DFT results

Ca₃Ti₂O₇ (Cmc2₁, orthorhombic), F-on-O substitution (F_{O}) by a hydrogen-like model (on r²SCAN's band mass) (remark: a hydrogen-like estimate) => HSE06 trap depth of the deepest defect level, relative to the nearest band edge 0.00 eV, HSE06 fluorine donor ionization energy 0.00 eV